## Ni2KS2(101) slab (I4/mmm, #139), t_film = 7.3 Å
r²SCAN results
remark: doubtful: it includes the strain energy of another functional's geometry
surface energy: 0.41 J/m2

## ordered In0.5Ga0.5Se (R3m, #160), isolated sheet, 3L
HSE06@PBE results
calculated smallest direct gap: 1.405 eV